| crystal | symmetry | case | theory | remark | computed bandgap [eV] | expt. |
|---|---|---|---|---|---|---|
| RhAgCuAl5 | P3m1 | - | DFT-HSE06 | - | 0.00 | - |
| Bi2TeO6 | Cmce | +2% uniaxial strain along [010], other dimensions held | DD-r²SCANH | - | 3.16 | - |
| gillespite-type SrCrSi₄O₁₀ | - | - | DFT-HSE06 | - | 4.11 | - |
| hcp iron | - | - | GW (G₀W₀@PBEsol) | - | 0.00 | Fe (Im-3m): band gap = 0 eV (a metal, no gap) |
| As₂S₂Se | R3̄m, no. 166 | under biaxial strain of -0.75% in the (0001) plane | DFT-r2SCAN | - | 0.99 | unstrained As2S2Se (amorphous): optical gap = 2.1 eV |
| ScGaAl₂O₆ | P3̄m1, no. 164 | +3% uniaxial deformation along [0001] | DFT-PBEsol | - | 3.33 | - |
| ordered SnS₀.₂Te₀.₈ | Imm2, no. 44 | 4 GPa | DFT-HSE06 | - | 0.00 | - |
| copper gallium oxide | Pm, no. 6 | - | DFT-HSE06 | - | 0.00 | CuGaO2 (delafossite): optical gap = 3.6 eV (direct absorption edge) |
| tetragonal scheelite bismuth vanadate | - | -3% strain along the [001] axis, no transverse cell relaxation | DFT-HSE06 | - | 3.25 | - |
| Au₃Mg₄ | I4/mmm, no. 139 | - | DFT-HSE06 | - | 0.00 | - |
| vanadium disulfide | R3m, no. 160 | 0.5 GPa | HSE06+D3(BJ) | doubtful | 0.57 | - |
| Pt₃SSe₃Te₂ | Cm, no. 8 | - | DFT-PBEsol | - | 0.00 | - |
| HfZrTiSe₆ | P312, no. 149 | - | HSE06+D3 | - | 0.69 | - |
| Sc₂CoPb | P4/mmm, no. 123 | - | HISS | - | 0.00 | - |
| Ta₂Au₃ | I4/mmm, no. 139 | - | DFT-r2SCAN | - | 0.00 | - |
| Mg₆SnSiNF | F4̄3m, no. 216 | - | optB88-vdW | - | 0.00 | - |
| Ru₅Pt₂Si₂Ge₂ | P3m1, no. 156 | 20 GPa | HSEsol | - | 0.00 | - |
| orthorhombic GeS | Pnma | +3.6% shear strain between [100] and [010] | MS2 | - | 1.25 | unstrained GeS (orthorhombic, Pnma): band gap = 1.8 eV |
| LaNa2BiS4 | P-1 | -2% uniaxial strain along [001] | DFT-HSE06 | - | 3.12 | - |
| KBiZr₂O₆ | R3, no. 146 | - | DSH | - | 5.72 | - |
| C18H14N2S4 | P21/c | -0.5% biaxial strain in the (100) plane | DD-r²SCANH | - | 3.85 | - |
| VCoGe₂ | P4/nmm, no. 129 | - | vdW-DF2 | - | 0.00 | - |
| Hf2NbSe2Te4 | P3m1 | +4.5% biaxial strain in the (0001) plane | MN12-SX | - | 0.00 | - |
| Ag₃Au₃In₂ | C2, no. 5 | (001) plane strained biaxially by +3%, remaining dimensions unchanged | DFT-r2SCAN | - | 0.00 | - |